Computed values

We ran PBEsol+D3(BJ) on LiGaSe2 (Ima2) (remark: doubtful: it includes the strain energy of another functional's geometry) and found that its E_form is -0.78 eV/atom. When InSb (Pmmn) is calculated with PBE, the mass density is 6.808 g/cm3, the mean nearest-neighbor separation is 3.064 Å, the unit cell dimension a is 4.317 Å, the b lattice parameter is 6.084 Å, the c lattice constant is 4.394 Å and the In-site bond length averaged over the 6 nearest neighbours is 3.081 Å. Experiment gives InSb (zincblende, F-43m) a density of 5.7751 g/cm³ (300 K).